First-principles data

MgCo2BiO6 (R3) by PET-OMat-S (machine-learned potential) → bulk modulus 133 GPa
Mn7PdN2 (P4/mmm) by MACE-MPA-0 (machine-learned potential) (remark: not the ground state) → bulk modulus 152 GPa
CoSi2Ta2 (P4/mbm) by DFT (PBEsol) → bulk modulus 226 GPa
AlB2V2 (Cmmm) by MACE-MPA-0 (machine-learned potential) → bulk modulus 249 GPa
Fe2V2W (R-3m) by DFT (PBEsol) → bulk modulus 229 GPa
Mg6SiGe3 (Imma) by SevenNet-l3i5 (machine-learned potential) → bulk modulus 52 GPa
AgTa2 (Fmmm) by DFT (PBEsol) → bulk modulus 178 GPa
Zn2SbFe3O8 (R-3m) by DFT (PBEsol) → bulk modulus 163 GPa
Co2Sc3Zn (P4/mmm) by r2SCAN meta-GGA → bulk modulus 91 GPa
Au2Bi2CoCu (C2/m) by PET-OMat-S (machine-learned potential) → bulk modulus 80 GPa
Ir2Si (Fm-3m) by MACE-MPA-0 (machine-learned potential) → bulk modulus 227 GPa
WZr4 (I4/m) by DFT (PBEsol) → bulk modulus 106 GPa
Co3Ga (Cmcm) by PET-OMat-S (machine-learned potential) → bulk modulus 175 GPa
ordered Ga0.2Al0.8As0.8Sb0.2 (I-4m2) by DFT (PBEsol) → bulk modulus 67 GPa
AgAuPd4Sn4 (Pm) by DFT (PBEsol) → bulk modulus 120 GPa
InV3 (P4/mmm), in the Nb3In lattice by MACE-MPA-0 (machine-learned potential) → bulk modulus 13 GPa
CoPbRh2 (I4/mmm) by r2SCAN meta-GGA (remark: doubtful: it relaxed to a cell whose proportions differ from the given one's by over 8%) → bulk modulus 175 GPa
IrTa4 (I4/m) by HSE06 hybrid DFT → bulk modulus 243 GPa
Ta5Sb (P2/m) by DFT (PBEsol) → bulk modulus 199 GPa
Ca3O3Ta2Te4 (P6_3) by DFT (PBEsol) → bulk modulus 54 GPa
NbRu5RhAl5 (I-4m2) by DFT (PBEsol) → bulk modulus 227 GPa
C3Zn2Zr5 (R-3m) by r2SCAN meta-GGA → bulk modulus 126 GPa
EuI2 (Pnma) by DFT (PBEsol) → bulk modulus 18 GPa
AlPRb (C2/m), in the RbInP lattice by PET-MAD-S 1.6 (machine-learned potential) → bulk modulus 16 GPa